DFT results

NaPdAu3C6N6 in P312, No. 149, under an applied pressure of 4 GPa | r²SCAN | volume change: -10.82 %
Dy2BiO2 in I4/mmm, No. 139, under an applied pressure of 2.5 GPa | GGA-PBEsol | volume change: -3.908 %
Mn3Pd4In in I4/mmm, No. 139, under an applied pressure of 4 GPa | GGA-PBEsol (remark: not the ground state) | volume change: -2.555 %
NbW3SSe7 in P3m1, at 3 GPa | r2SCAN+D3(BJ) | volume change: -5.162 %
La2BiAs in P4/mmm, at 1.5 GPa | r²SCAN | volume change: -2.408 %
Si4CSn3 in R3m, No. 160, under an applied pressure of 2 GPa | r²SCAN | volume change: -2.663 %
ordered CGe0.5Si0.5 in R3m, No. 160, under an applied pressure of 8 GPa | r2SCAN+rVV10 | volume change: -6.950 %
Mn7Pd9 in I4/mmm, No. 139, under an applied pressure of 3 GPa | r²SCAN (remark: not the ground state) | volume change: -1.934 %